[GW (G0W0 from r2SCAN)] Cs4KCuO2Se in P4/mmm, tetragonal: calculated direct gap E_g,dir = 1.938 eV
[r2SCAN] intermetallic Ca2Pt2In in C2/c, monoclinic: density of states within about 0.2 eV of the Fermi energy = 0.315 states/eV per atom
[PBEsol] PdNi2Ge4 in R-3m: density of states within about 0.2 eV of the Fermi energy = 0.337 states/eV per atom
[PET-OMat-S (machine-learned potential)] intermetallic NiPd4In in Cmmm, orthorhombic: Voigt–Reuss–Hill shear modulus = 45.15 GPa, polycrystalline Young's modulus (Hill) = 123.1 GPa, Hill-averaged Poisson ratio = 0.363, polycrystalline P-wave velocity = 4.410 km s⁻¹, shear sound speed (polycrystalline) = 2.042 km s⁻¹, Θ_D (elastic) = 275.8 K
[PBEsol] chromium vanadium zirconium nitride (CrVZrN3) in P3m1, trigonal, +1.5% biaxial strain in the (0001) plane: a-axis lattice constant = 3.084 Å, length of lattice vector c = 7.076 Å, density = 6.728 g/cm^3, nearest-neighbor distance averaged over all atoms = 2.101 Å, minimum distance from V to its nearest neighbors = 2.078 Å, maximum first-shell V–neighbour separation r_max = 2.132 Å
[PBEsol] plutonium iodide (PuI3) in P6_3/m, hexagonal: largest atomic spin magnetic moment = 5.142 Bohr magnetons
[HSE06] In2Ga3AlAs6 in C222, +1.5% biaxial strain in the (001) plane: maximum first-shell Al–neighbour separation r_max = 2.477 Å, ε_⊥ (normal to the (001) plane) = -1.434 %
[LDA] calcium tin telluride (CaSn2Te3) in Immm, orthorhombic (remark: without LO-TO splitting): ω_max(Γ) = 177 1/cm